Computed values

| Formula | Symmetry | Case | Theory | Remark | Result |
|---|---|---|---|---|---|
| zinc-blende SiGe | F-43m | - | DFT-LDA | doubtful: it includes the strain energy of another functional's geometry | heat of formation 0.0 eV atom⁻¹ |
| ScAlB2N4 | P3m1 | 1 + 1 superlattice | PET-OMAD-S (machine-learned potential) | - | elastic constant C11 188.7 GPa; elastic constant C12 259.3 GPa; elastic constant C13 134.0 GPa; elastic constant C33 506.4 GPa; elastic constant C44 -507.1 GPa |
| SnS2 | - | two-dimensional crystal, 2L, θ = 0°, S aligned over a deeper S atom | PBE+D3(BJ) | - | ionization energy 6.7 eV |
| TaTiRu2Rh2Co2 | Pmmm | m/n superlattice, m = 2, n = 2 | rSCAN | - | electronic density of states near the Fermi level (within about 0.4 eV) 0.934 states/eV per atom |
| ordered In0.25Ga0.75As0.5P0.5 | Pm | m/n superlattice, m = 4, n = 4 | HSE06@PBE | - | calculated E_gap 1.3 eV |
| ordered Cd0.5Hg0.5Se0.25S0.25Te0.5 | Pmm2 | m/n superlattice, m = 1, n = 1 | PET-OMat-S (machine-learned potential) | - | B_0 39 GPa |
| Fe4CoCuNi2 | P4/mmm | m/n superlattice, m = 2, n = 2 | DFT (PBE) | - | mean atomic volume 11 Å³/atom |
| Al2Ga2P3N | Cm | m/n superlattice, m = 2, n = 2 | PBE+D3(BJ) | doubtful: it includes the strain energy of another functional's geometry | heat of formation -0.5 eV atom⁻¹ |
| GeSb2STe3 | - | two-dimensional crystal, two monolayers stacked with a 180° twist, tellurium above tellurium | DFT-LDA | doubtful: the k-mesh, or the interpolation on it, may be too coarse | work function φ 4.5 eV |
| MoVS2Se2 | P3m1 | - | r2SCAN meta-GGA | - | electronic density of states near the Fermi level (within about 0.4 eV) 0.164 states/eV per atom; spin polarization ratio near the Fermi energy -25.96 %; maximum local spin moment 1.047 Bohr magnetons |
| MgCd3Se2S2 | Cmm2 | 1 + 1 superlattice | DFT (PBE) | - | mean atomic volume 27 Å³/atom |
| HgZnSe2 | R3m | - | MS2 | doubtful: it includes the strain energy of another functional's geometry | heat of formation -0.4 eV atom⁻¹ |
| ordered CsMg0.5Cd0.5Br3 | P-3m1 | m/n superlattice, m = 1, n = 1 | DFT (PBEsol) | - | mean atomic volume 33 Å³/atom |
| MoReS2TeSe | Pm | m/n superlattice, m = 2, n = 2 | rev-vdW-DF2 | - | heat of formation -0.4 eV atom⁻¹ |
| SnBiSbTe4 | - | two-dimensional crystal, 2L, θ = 0°, Te aligned over a deeper Te atom | WC | doubtful | ionization energy 4.9 eV |
| TiNbCrN3 | P-3m1 | - | r2SCAN meta-GGA | - | net spin moment 0.4 μB/atom |